formula  symmetry  functional  bulk modulus [GPa]
AgCd  Pm-3m  r2SCAN+rVV10  96
monoclinic MgSb₂Se₂S₂  C2/m  r²SCAN  19
rhombohedral LaTh₃C₂As₂  R-3m  PBEsol  118
WBO3  C2/c  r²SCAN  303
cubic HfPdGe  F-43m  r²SCAN  149
Mn3ScO6  Ibca  r²SCAN  177
BSeCl  P63mc  r2SCAN+rVV10  38
Li2Ge2O5  Imm2  r²SCAN  62